Simulation summary

Calculations on CoTi3 (Pnma) with r²SCAN yield a states at the Fermi level of 1.02 per eV per atom.
With r²SCAN, we obtain for Ti2CrSi2 (P4/mbm) a states at the Fermi level of 0.44 per eV per atom.
With r²SCAN, we obtain for Nb2RhV3 (P63/mmc) a states at the Fermi level of 0.93 per eV per atom.
With r²SCAN, we obtain for IrSc3 (Cmcm) a states at the Fermi level of 0.96 per eV per atom.
With r2SCAN+U, we obtain for Nb2O6Ti (C2) a states at the Fermi level of 0.23 per eV per atom.
With r²SCAN, we obtain for HfPS (Immm) a states at the Fermi level of 0.15 per eV per atom.
Calculations on Ag4Si2Y (Cmmm) with r²SCAN yield a states at the Fermi level of 0.29 per eV per atom.
With r2SCAN+U, we obtain for CeNb2O7Rb2 (Cmcm) a states at the Fermi level of 0.12 per eV per atom.
Calculations on CeRh2Si2 (I4/mmm) with r²SCAN yield a states at the Fermi level of 0.66 per eV per atom.
Calculations on CoHfSc (C2/m) with r²SCAN yield a states at the Fermi level of 0.71 per eV per atom.
Calculations on B4Pt6Sr (P-3m1) with r²SCAN yield a states at the Fermi level of 0.27 per eV per atom.
Calculations on Al3Cu2HfIrZr2 (Amm2) with r²SCAN yield a states at the Fermi level of 0.70 per eV per atom.
Calculations on Bi2CaNpO8 (Cmmm) with r²SCAN yield a states at the Fermi level of 0.15 per eV per atom.
With r2SCAN+rVV10, we obtain for BaCuSe2 (P4/nmm) a states at the Fermi level of 0.33 per eV per atom.
With r²SCAN, we obtain for VMo4Ir5 (P4/mmm) a states at the Fermi level of 0.59 per eV per atom.
With r²SCAN, we obtain for In3RuSc2 (P63/mmc) a states at the Fermi level of 0.55 per eV per atom.
Calculations on Bi2NY4 (I4/mmm) with r2SCAN+rVV10 yield a states at the Fermi level of 0.71 per eV per atom.
With r²SCAN, we obtain for Ca2InZn2 (Cmmm) a states at the Fermi level of 0.46 per eV per atom.
With r²SCAN, we obtain for Y5Al3 (I4/mcm) a states at the Fermi level of 0.73 per eV per atom.
Calculations on Fe3Ge2 (R-3m) with r²SCAN yield a states at the Fermi level of 0.51 per eV per atom.
With r²SCAN, we obtain for Sr2AuNpS5 (Cmc21) a states at the Fermi level of 0.23 per eV per atom.
With r²SCAN, we obtain for BRh6Y2 (Fm-3m) a states at the Fermi level of 0.65 per eV per atom.
With r²SCAN, we obtain for Cu2HfPd5 (I4/mmm) a states at the Fermi level of 0.17 per eV per atom.
Calculations on Au6GaSb2 (C2/m) with r²SCAN yield a states at the Fermi level of 0.35 per eV per atom.
Calculations on MnAuAl2 (P4/mmm) with r²SCAN yield a states at the Fermi level of 0.34 per eV per atom.
Calculations on CaLaPd (P21/c) with r²SCAN yield a states at the Fermi level of 0.87 per eV per atom.
Calculations on Ba3Mg2In7 (R-3m) with r²SCAN yield a states at the Fermi level of 0.43 per eV per atom.
Calculations on L12 YPd3 (Pm-3m) with r²SCAN yield a states at the Fermi level of 0.31 per eV per atom.
With r²SCAN, we obtain for ScZrIrPt (F-43m) a states at the Fermi level of 0.67 per eV per atom.
Calculations on GePd5 (C2/m) with r²SCAN yield a states at the Fermi level of 0.48 per eV per atom.
With r²SCAN, we obtain for As3GaPt4Sr2 (P-4m2) a states at the Fermi level of 0.54 per eV per atom.
With r²SCAN, we obtain for AuCuMgSc (F-43m) a states at the Fermi level of 0.52 per eV per atom.